formula	space group	case	theory	remark	surface energy [J/m²]
Ti2Te	I4/mmm	(110) surface, 12.3 Å film	r2SCAN	-	1.1
SrMgPdAg	R3m	(11-20) surface, 9.2 Å film	HSE06	doubtful: it includes the strain energy of another functional's geometry	0.8
tetragonal FeZn	P4/mmm	(110) face, 5.4 Å thick layer	HSE06	doubtful: it includes the strain energy of another functional's geometry	1.6
MgSc2Sn2	P4/mbm	(100) surface, 11.1 Å film	PET-MAD-S 1.6 (machine-learned potential)	-	1.2
tetragonal NiAl4	I4/mmm	(110) face, 5.9 Å thick layer	HSE06	doubtful: it includes the strain energy of another functional's geometry	1.4
Hg3STe2	Imm2	(100) surface, 11.2 Å film	PET-OMat-S (machine-learned potential)	-	0.1
Sc2S	P63/mmc	(10-10) surface, 14.8 Å film	PBEsol	-	1.4
tetragonal Cs2SnCl2At2	I4/mmm	(100) face, 13.9 Å thick layer	PBEsol	-	0.1
hexagonal CsMo3S3	P6_3/m	(0001) face, 4.4 Å thick layer	PET-MAD-S 1.6 (machine-learned potential)	-	0.9
rhombohedral Ta2Nb5	R-3m	(0001) face, 19.9 Å thick layer	MACE-MPA-0 (machine-learned potential)	-	2.8
Cu2In	Cmcm	(001) surface, 6.4 Å film	PBEsol	-	1.1
tetragonal Nb3Ru4Al	P4/mmm	(110) face, 4.3 Å thick layer	r2SCAN+SOC	doubtful: it includes the strain energy of another functional's geometry	2.2
cubic Ti3Te	Pm-3m	(111) face, 7.1 Å thick layer	LDA	doubtful: it includes the strain energy of another functional's geometry	1.6
rhombohedral AgGaTe2 (silver gallium ditelluride)	R3m	(11-20) face, 11.1 Å thick layer	r2SCAN	-	0.1
rhombohedral Rh2Co5Ni	R3m	(11-20) face, 5.1 Å thick layer	SevenNet-0 (machine-learned potential)	-	2.4
tetragonal YMn2B2	I4/mmm	(100) face, 3.4 Å thick layer	PBEsol+SOC	-	2.5
tetragonal YZnSbO	P4/nmm	(100) face, 6.1 Å thick layer	MACE-MPA-0 (machine-learned potential)	-	0.7
orthorhombic La3Bi2Te	Immm	(001) face, 13.8 Å thick layer	PBEsol	-	1.0
rhombohedral ordered Zr0.5Ti0.5C	R-3m	(11-20) face, 6.4 Å thick layer	LDA	doubtful: it includes the strain energy of another functional's geometry	3.5
monoclinic Ca2BiF	P2_1/c	(100) face, 8.8 Å thick layer	HSE06	-	0.5
rhombohedral AcGaF6	R-3m	(11-20) face, 10.7 Å thick layer	PBEsol	-	0.3
trigonal LaCuS2	P3m1	(11-20) face, 12.1 Å thick layer	r2SCAN+rVV10	-	0.7
orthorhombic Au2Zn3	Fdd2	(100) face, 6.9 Å thick layer	r2SCAN+D4	-	0.9
tetragonal AmOCl (americium(III) oxychloride)	P4/nmm	(101) face, 6.8 Å thick layer	PBEsol	-	0.9
cubic LiTaCoGa	F-43m	(110) face, 6.2 Å thick layer	r2SCAN+rVV10	-	2.4
hexagonal TiCuAl	P-6m2	(11-20) face, 6.3 Å thick layer	r2SCAN	-	2.0
hexagonal SrPtIn	P-62m	(10-10) face, 19.7 Å thick layer	r2SCAN	-	0.8
tetragonal Ta3Nb4Mn	P4/mmm	(110) face, 9.1 Å thick layer	HISS	doubtful: it includes the strain energy of another functional's geometry	2.7
Nb2Pt	I4/mcm	(101) surface, 12.0 Å film	r2SCAN+D3(BJ)-ATM+SOC	doubtful: it includes the strain energy of another functional's geometry	2.8
tetragonal Ba2ScO4	I4/mmm	(001) face, 13.2 Å thick layer	r2SCAN	-	0.5
Ag3Zn3Al	P63/m	(0001) surface, 4.4 Å film	r2SCAN	-	0.9
cubic ordered Ba0.5Sr0.5	Fd-3m	(111) face, 11.0 Å thick layer	MACE-MPA-0 (machine-learned potential)	-	0.3